Ho3CuSnS7 (P63): calculated and measured properties

Density. Calculations give 5.94 g/cm³ with HSE06 hybrid DFT and 5.92 g/cm³ with r2SCAN meta-GGA. Experiment gives 6.01 g/cm³ (hexagonal, calculated from X-ray cell).